N-terminated rock-salt TiN(111) barrier layer of 15 atomic planes between fcc Cu(111) leads, listed from the bottom up, matched at 13:9:13 surface cells, strained by up to 1%, each crystal's close-packed rows turned from the last one's by 14° then 14°, the two leads aligned by LAK + Landauer transport (remark: the same calculation in r2SCAN missed its lab check on sharp joins of pure metals; an idealized interface) => specific resistance 3.10 fΩ m², mean electron reflection probability 77.6 %, Landauer conductance per area 0.2505 ×10¹⁵ S/m²
asymmetric 90° grain boundary (0 0 -1)/(2 -1 0) in D022 Al3Ti by LAK + Landauer transport (remark: the same calculation in r2SCAN missed its lab check on pure metals' clean boundaries) => specific resistance 3.04 fΩ m², mean electron reflection probability (incident from the (0 0 -1) grain) 59.8 %, mean electron reflection probability (incident from the (2 -1 0) grain) 61.9 %, Landauer conductance per area 0.2002 ×10¹⁵ S/m²
Σ11 CSL symmetric tilt boundary in fcc Au (GB plane (332), rotation axis [11̄0]) by PBEsol + Landauer transport (remark: the same calculation in r2SCAN missed its lab check) => specific resistance 0.260 fΩ m², mean electron reflection probability 18.2 %, Landauer conductance per area 0.6990 ×10¹⁵ S/m²
Σ37 (743)[-111] symmetric tilt grain boundary in CsCl-type RuAl by PBEsol + Landauer transport (remark: the same calculation in r2SCAN missed its lab check on pure metals' clean boundaries; may depend on the cell's size) => specific resistance 0.739 fΩ m², mean electron reflection probability 50.3 %, Landauer conductance per area 0.6799 ×10¹⁵ S/m²
the asymmetric 21.8° grain boundary (1 -5 3)/(1 -17 5) (Σ21) in fcc Al by PBEsol + Landauer transport (remark: the same calculation in r2SCAN missed its lab check) => specific resistance 0.287 fΩ m², mean electron reflection probability (incident from the (1 -5 3) grain) 29.3 %, mean electron reflection probability (incident from the (1 -17 5) grain) 30.9 %, Landauer conductance per area 1.051 ×10¹⁵ S/m²
the hcp Ru(0001) / about 10 Å of melt-quenched W2C / hcp Ru(0001) junction, mean of 3 small samples, listed from the bottom up, close-packed rows parallel by r²SCAN + Landauer transport (remark: this method missed its lab check on sharp joins of pure metals; a learned potential made the glass; the film has reacted with the leads) => specific resistance 2.22 fΩ m²
Σ43 (761)[-111] symmetric tilt grain boundary in bcc Ta by LAK + Landauer transport (remark: the same calculation in r2SCAN missed its lab check; may depend on the cell's size) => specific resistance 0.538 fΩ m², mean electron reflection probability 46.8 %, Landauer conductance per area 0.8686 ×10¹⁵ S/m²
body-centred cubic W(110) / F / body-centred cubic W(110) stack with F at 7 × 10¹⁴ cm⁻², listed from the bottom up, close-packed rows parallel by LAK + Landauer transport (remark: the same calculation in r2SCAN missed its lab check on sharp joins of pure metals; an idealized interface) => specific resistance 1.42 fΩ m², mean electron reflection probability 49.8 %, Landauer conductance per area 0.3498 ×10¹⁵ S/m²
the fcc Cu(111) / Mo-terminated A15 Mo3Si(001) junction, listed from the bottom up, matched at 17:4 surface cells, strained by up to 1.9%, each crystal's close-packed rows turned from the last one's by 7° by LAK + Landauer transport (remark: the same calculation in r2SCAN missed its lab check on sharp joins of pure metals; an idealized interface; a lower structure may exist) => specific resistance 1.90 fΩ m², mean electron reflection probability (incident from the lower Cu) 69.8 %, mean electron reflection probability (incident from the upper Mo3Si) 58.4 %, Landauer conductance per area 0.3370 ×10¹⁵ S/m²
W2N (fcc metal with ordered N in half of its octahedral holes)(001) / bcc Mo(110) junction, listed from the bottom up, matched at 3:8 surface cells, strained by up to 2%, each crystal's close-packed rows turned from the last one's by 8° by PBEsol + spin-orbit coupling + Landauer transport (remark: the same calculation in r2SCAN missed its lab check on sharp joins of pure metals; an idealized interface; may not be converged; a lower structure may exist) => specific resistance 3.16 fΩ m², mean electron reflection probability (incident from the lower W2N) 66.9 %, mean electron reflection probability (incident from the upper Mo) 80.5 %, Landauer conductance per area 0.2332 ×10¹⁵ S/m²
[12̄10](202̄3) symmetric tilt GB (tilt axis, then GB plane) in hcp Os by PBEsol + Landauer transport (remark: the same calculation in r2SCAN missed its lab check) => specific resistance 0.734 fΩ m², mean electron reflection probability 51.1 %, Landauer conductance per area 0.6960 ×10¹⁵ S/m²
C11b-MoSi₂ (431) twin by r²SCAN + Landauer transport (remark: this method missed its lab check on pure metals' clean boundaries; sensitive to the cell, as the crystal has few channels) => specific resistance 15.1 fΩ m², mean electron reflection probability 63.4 %, Landauer conductance per area 0.04194 ×10¹⁵ S/m²
Σ81 (778)[1-10] symmetric tilt grain boundary in bcc Mo by r²SCAN + Landauer transport (remark: this method missed its lab check; may not be converged) => specific resistance 0.715 fΩ m², mean electron reflection probability 46.4 %, Landauer conductance per area 0.6489 ×10¹⁵ S/m²
the asymmetric 35° grain boundary (7 -9 2 13)/(-5 -1 6 17) in hcp Ru by r²SCAN + Landauer transport (remark: this method missed its lab check) => specific resistance 0.708 fΩ m², mean electron reflection probability (incident from the (7 -9 2 13) grain) 54.8 %, mean electron reflection probability (incident from the (-5 -1 6 17) grain) 55.7 %, Landauer conductance per area 0.7805 ×10¹⁵ S/m²
asymmetric 52.2° grain boundary (3 -4 0)/(2 -11 10) (Σ75) in fluorite CoSi2 by LAK + Landauer transport (remark: the same calculation in r2SCAN missed its lab check on pure metals' clean boundaries; a form of nearly equal energy has another resistance; may not be converged) => specific resistance 2.44 fΩ m², mean electron reflection probability 66.1 %, Landauer conductance per area 0.2706 ×10¹⁵ S/m²
about 10 Å of melt-quenched TaN sandwiched between fcc Rh(111) contacts, the lowest in energy of 3 small samples, listed from the bottom up, close-packed rows parallel, the two leads twinned by LAK + Landauer transport (remark: the same calculation in r2SCAN missed its lab check on sharp joins of pure metals; a learned potential made the glass; the film is partly ordered) => specific resistance 6.91 fΩ m², mean electron reflection probability 93.9 %, Landauer conductance per area 0.1360 ×10¹⁵ S/m²
junction with 4 atomic layers of bcc Ta(110) sandwiched between two bcc W(110) electrodes, listed from the bottom up, strained by up to 2.7%, close-packed rows parallel by r²SCAN + Landauer transport (remark: this method missed its lab check on sharp joins of pure metals; an idealized interface) => specific resistance 1.24 fΩ m², mean electron reflection probability 49.3 %, Landauer conductance per area 0.3965 ×10¹⁵ S/m²
the asymmetric 21.8° grain boundary (1 -5 3)/(1 -17 5) (Σ21) in L12 Al3Sc by LAK + Landauer transport (remark: the same calculation in r2SCAN missed its lab check on pure metals' clean boundaries) => specific resistance 1.67 fΩ m², mean electron reflection probability (incident from the (1 -5 3) grain) 48.5 %, mean electron reflection probability (incident from the (1 -17 5) grain) 49.0 %, Landauer conductance per area 0.2923 ×10¹⁵ S/m²
asymmetric 35.4° grain boundary (1 -4 1)/(-11 -4 5) (Σ27) in fcc Cu by LAK + Landauer transport (remark: the same calculation in r2SCAN missed its lab check) => specific resistance 0.171 fΩ m², mean electron reflection probability 16.2 %, Landauer conductance per area 0.9458 ×10¹⁵ S/m²
CsCl-type RhAl(110) / C11b WSi2(110) junction, listed from the bottom up, matched at 11:8 surface cells, strained by up to 2.1%, each crystal's close-packed rows turned from the last one's by 13° by LAK + Landauer transport (remark: the same calculation in r2SCAN missed its lab check on sharp joins of pure metals; an idealized interface; sensitive to the cell, as the crystal has few channels) => specific resistance 16.0 fΩ m², mean electron reflection probability (incident from the lower RhAl) 88.4 %, mean electron reflection probability (incident from the upper WSi2) 62.7 %, Landauer conductance per area 0.04719 ×10¹⁵ S/m²
C11b-WSi₂ (321) twin by r²SCAN + Landauer transport (remark: this method missed its lab check on pure metals' clean boundaries; sensitive to the cell, as the crystal has few channels) => specific resistance 27.6 fΩ m², mean electron reflection probability 78.8 %, Landauer conductance per area 0.02851 ×10¹⁵ S/m²
bcc W(110) / D022 Al3Nb(112) junction, listed from the bottom up, matched at 12:3 surface cells, strained by up to 1%, close-packed rows parallel by LAK + Landauer transport (remark: the same calculation in r2SCAN missed its lab check on sharp joins of pure metals; an idealized interface; sensitive to the cell, as the crystal has few channels) => specific resistance 13.4 fΩ m², mean electron reflection probability (incident from the lower W) 92.8 %, mean electron reflection probability (incident from the upper Al3Nb) 46.0 %, Landauer conductance per area 0.05179 ×10¹⁵ S/m²
the C54 TiSi2(001) / 4 atomic planes of bcc Ta(110) / C54 TiSi2(001) junction, listed from the bottom up, matched at 4:10:4 surface cells, strained by up to 1.2%, each crystal's close-packed rows turned from the last one's by 4° then 4°, with a the shortest axis and c the longest by LAK + Landauer transport (remark: the same calculation in r2SCAN missed its lab check on sharp joins of pure metals; an idealized interface) => specific resistance 2.75 fΩ m², mean electron reflection probability 59.8 %, Landauer conductance per area 0.2172 ×10¹⁵ S/m²
the Mo-terminated A15 Mo3Al(001) / 2.7 O atoms per nm² / AlMo2-terminated A15 Mo3Al(001) junction, listed from the bottom up, close-packed rows parallel by r²SCAN + Landauer transport (remark: this method missed its lab check on sharp joins of pure metals; an idealized interface; it has moments that may be an artifact) => specific resistance 1.30 fΩ m², mean electron reflection probability 42.3 %, Landauer conductance per area 0.3251 ×10¹⁵ S/m²
bcc Mo(001) / Ru-terminated CsCl-type RuAl(001) junction, listed from the bottom up, strained by up to 2.8%, close-packed rows parallel by LAK + Landauer transport (remark: the same calculation in r2SCAN missed its lab check on sharp joins of pure metals; an idealized interface) => specific resistance 4.16 fΩ m², mean electron reflection probability (incident from the lower Mo) 84.0 %, mean electron reflection probability (incident from the upper RuAl) 84.7 %, Landauer conductance per area 0.2026 ×10¹⁵ S/m²
MnP-type NiSi(010) / 4 atomic planes of bcc Ta(110) / bcc W(110) junction, listed from the bottom up, matched at 3:11:12 surface cells, strained by up to 0.9%, each crystal's close-packed rows turned from the last one's by 7° then 29° by r²SCAN + Landauer transport (remark: this method missed its lab check on sharp joins of pure metals; an idealized interface; a lower structure may exist) => specific resistance 3.39 fΩ m², mean electron reflection probability (incident from the lower NiSi) 63.4 %, mean electron reflection probability (incident from the upper W) 74.7 %, Landauer conductance per area 0.2036 ×10¹⁵ S/m²
the asymmetric 107° grain boundary (3 1 -7)/(-1 -5 7) in C54 TiSi2, with a the shortest axis and c the longest by PBEsol + Landauer transport (remark: the same calculation in r2SCAN missed its lab check on pure metals' clean boundaries; a form of nearly equal energy has another resistance) => specific resistance 1.98 fΩ m², mean electron reflection probability 54.5 %, Landauer conductance per area 0.2754 ×10¹⁵ S/m²
C54 TiSi2(001) / C11b WSi2(110) junction, listed from the bottom up, strained by up to 2.7%, close-packed rows parallel, with a the shortest axis and c the longest by r²SCAN + Landauer transport (remark: this method missed its lab check on sharp joins of pure metals; an idealized interface; sensitive to the cell, as the crystal has few channels) => specific resistance 8.80 fΩ m², mean electron reflection probability (incident from the lower TiSi2) 86.6 %, mean electron reflection probability (incident from the upper WSi2) 43.9 %, Landauer conductance per area 0.07411 ×10¹⁵ S/m²
O at 6.9 atoms per nm² sandwiched by CsCl-type NiAl(110) on either side, listed from the bottom up, close-packed rows parallel by LAK + Landauer transport (remark: the same calculation in r2SCAN missed its lab check on sharp joins of pure metals; an idealized interface) => specific resistance 1.83 fΩ m², mean electron reflection probability 65.2 %, Landauer conductance per area 0.3568 ×10¹⁵ S/m²
Σ3 (110)/(114)[11̄0] asymmetric tilt grain boundary in fcc Ag by PBEsol + Landauer transport (remark: the same calculation in r2SCAN missed its lab check) => specific resistance 0.101 fΩ m², mean electron reflection probability (incident from the (110) grain) 10.0 %, mean electron reflection probability (incident from the (114) grain) 6.33 %, Landauer conductance per area 0.8133 ×10¹⁵ S/m²
fcc rhodium (111) junction containing 12.4 nitrogen atoms per square nanometre at the interface, listed from the bottom up, close-packed rows parallel, the two leads twinned by LAK + Landauer transport (remark: the same calculation in r2SCAN missed its lab check on sharp joins of pure metals; an idealized interface) => specific resistance 0.876 fΩ m², mean electron reflection probability 66.0 %, Landauer conductance per area 0.7536 ×10¹⁵ S/m²
asymmetric 48.2° grain boundary (5 -7 1)/(-1 -1 1) (Σ15) in L12 Al3Li by LAK + Landauer transport (remark: the same calculation in r2SCAN missed its lab check on pure metals' clean boundaries; a form of nearly equal energy has another resistance) => specific resistance 0.759 fΩ m², mean electron reflection probability (incident from the (5 -7 1) grain) 41.5 %, mean electron reflection probability (incident from the (-1 -1 1) grain) 39.4 %, Landauer conductance per area 0.5331 ×10¹⁵ S/m²